DFT results

cubic ZrNaCsF₆ (space group #216) was studied in DFT-r2SCAN, where its ε_elec from r2SCAN equals 2.01.
monoclinic In₂Se₃ (space group #9) was studied in DFT-r2SCAN, where its ε_elec from r2SCAN equals 7.01. Measurements on In2Se3 (phase not stated) find an electronic permittivity of 9.53.
orthorhombic CaKI₂Br (space group #63) was studied in DFT-r2SCAN, where its ε_elec from r2SCAN equals 3.28.
monoclinic PbCs₂GeBr₆ (space group #11) was studied in DFT-r2SCAN, where its ε_elec from r2SCAN equals 3.60.
triclinic LiAsP₂O₇ (space group #2) was studied in DFT-r2SCAN, where its ε_elec from r2SCAN equals 2.52.
Within DFT-r2SCAN, CaSn2Br6 (space group P-31m) is found to have an ε_elec from r2SCAN of 4.45.
Cd2PI (space group I-42d) was studied in DFT-r2SCAN, where its ε_elec from r2SCAN equals 6.26.
Tl2MoO2F4 (space group Cm) was studied in DFT-r2SCAN, where its ε_elec from r2SCAN equals 3.46.
rhombohedral ZnLi₂TeSe (space group #160) was studied in DFT-r2SCAN, where its ε_elec from r2SCAN equals 5.36.
tetragonal TiMgLi₂O₄ (space group #82) was studied in DFT-r2SCAN, where its ε_elec from r2SCAN equals 3.09.
trigonal SnLaTlCl₆ (space group #143) was studied in DFT-r2SCAN, where its ε_elec from r2SCAN equals 4.36.
Within DFT-r2SCAN, Ba2CaTaO5(OH) (space group Cm) is found to have an ε_elec from r2SCAN of 3.83.
Within DFT-r2SCAN, tetragonal CdNa₂SiS₄ (space group #82) is found to have an ε_elec from r2SCAN of 3.98.
orthorhombic AcLaO₂Te (space group #65) was studied in DFT-r2SCAN, where its ε_elec from r2SCAN equals 5.85.
tetragonal ZnBeSe₄C₄N₄ (space group #82) was studied in DFT-r2SCAN, where its ε_elec from r2SCAN equals 3.43.
Within DFT-r2SCAN, trigonal Sr₂H₃I (space group #164) is found to have an ε_elec from r2SCAN of 4.22.
NaCaBO3 (space group P63/m) was studied in DFT-r2SCAN, where its ε_elec from r2SCAN equals 2.65.
rhombohedral CsTlN₂O₆ (space group #160) was studied in DFT-r2SCAN, where its ε_elec from r2SCAN equals 2.55.
CuPN2 (space group I-42d) was studied in DFT-r2SCAN, where its ε_elec from r2SCAN equals 6.07.
KGeAs (space group P63mc) was studied in DFT-r2SCAN, where its ε_elec from r2SCAN equals 9.16.
Within DFT-r2SCAN, trigonal Mo₂InRbO₈ (space group #147) is found to have an ε_elec from r2SCAN of 3.06.
tetragonal Ga₃LiNa₂I₁₂ (space group #82) was studied in DFT-r2SCAN, where its ε_elec from r2SCAN equals 3.45.
Within DFT-r2SCAN, tetragonal AlTlNa₂S₄ (space group #82) is found to have an ε_elec from r2SCAN of 4.47.
Within DFT-r2SCAN, hexagonal Tl₃AsO₄ (space group #173) is found to have an ε_elec from r2SCAN of 4.76.